Computed values

nickel gallium oxide (NiGaO3) [P2_1/m, no. 11] by r2SCAN+U (remark: the magnetic order is undecided) => largest atom-resolved magnetic moment 1.66 μ_B, magnetization 0.00 T, magnetic energy difference ΔE = E_other − EFM (lowest-energy other order) -103 meV per magnetic atom
Ga4As3P [P-43m, no. 215] by derived from r2SCAN and from the RPA on formation and cohesion (on r2SCAN's orbitals) => abs(ΔEf(RPA) − ΔEf(DFT)) 0.02 eV/atom
niobium iron germanide (Nb7Fe4Ge2) [C2/m, no. 12] by r2SCAN => incompressibility 177 GPa
LiMg2NiO4 [C2/m], double counting: following, bands: r2scan, kelvin: 600 by r2SCAN+DMFT at 600 K, paramagnetic => maximum persistent local moment μ_loc (one Cartesian component, paramagnetic DMFT) 0.98 μ_B, maximum DMFT instantaneous local moment √⟨m_z²⟩ 1.32 μ_B